DFT results

According to rev-vdW-DF2, CH₃OH adsorbed on the (0001) surface of Ru precovered with 3.1 Me-amd per nm² (1.59 nm² cell, Me-amd: N,N'-dimethylacetamidinate) has a net QTAIM charge on the adsorbate of -0.02 e, an adsorption-induced work function change of 0.22 eV and a highest harmonic vibrational frequency of the adsorbate of 3666 cm-1.